Computed values

When VO (R-3m, #166) (+1% [0001] uniaxial strain, lateral dimensions fixed) is calculated with PBE, the average nearest-neighbour interatomic distance is 2.147 Å, the shortest O–X distance (X in the first shell) is 2.147 Å and the longest O–X distance (X = first-shell neighbor) is 2.147 Å.
When InBi (P4/nmm, #129) is calculated with LDA (remark: doubtful), the density of states at the Fermi level is 0.197 states/eV per atom and the average band velocity magnitude at EF is 7.627 10⁵ m/s.